compound & method & remark & lg(k_rev/s⁻¹) at 300 °C, site-normalised, unit coverages \\
\hline
decomposition of surface-bound Mo(CH3C(CH2)(CH3)N)((CH3)3CN) to adsorbed Mo((CH3)3CN) and CH3C(CH2)(CH3)N fragments on the molybdenum (110) surface & harmonic transition-state theory on RPBE//rev-vdW-DF2 & a bond is so stretched that an adsorbate may be little more than its pieces; a ligand is bound by another atom than usual; the saddle has no imaginary mode on a rigid slab; the barrier may be too low, as DFT didn't follow the whole path & 5.0 \\
N2H4* + F* → NH2NH* + HF* on Ru(0001) & harmonic transition-state theory on rev-vdW-DF2 & this method missed its lab check on barriers; a lower minimum than the products' lies just after the saddle & 9.3 \\